A sheet of Cr2MoS6 (space group C2/m) (1 layer) was studied in PBE+D3(BJ), where its cleavage energy E_cl equals 0.57 J/m2.
Within r²SCAN+D3(BJ), a sheet of 1T-titanium(IV) selenide (4 layers) is found to have a cleavage energy E_cl of 0.43 J/m2.